Task: estimate the PBEsol ΔSCF on HSE06 geometries result for the mean line of the regular N atoms inside the Al0.25Ga0.75N in a stack of Al0.25Ga0.75N/GaN(0001) with the Al0.25Ga0.75N coherently strained to the substrate (remark: one small model of the interface; the alloy is an ordered stand-in; includes this model's interface dipole).
Answer: core-level N 1s binding-energy shift (relative to the mean line inside the GaN) -0.06 eV

Task: estimate the PBEsol ΔSCF on r2SCAN+rVV10 geometries result for an N atom (in C6H18N3Ti; bonded to 2 C and Ti; one of 2 alike) of the adsorbed product of the step O-H* + Ti(NMe2)4 → O-Ti(NMe2)3* + HNMe2 on non-crystalline InGaZnO4 carrying 6.9 OH per nm² of surface (coverage 0.86 per nm²) (remark: not checked against measurements; one small patch, and a learned potential made the glass; the surface is metastable, as it has a lower form; the product may have lower forms).
Answer: core-level N 1s binding-energy shift (relative to N bonded to 2 C and Ti in gaseous Ti(NMe2)4) -0.73 eV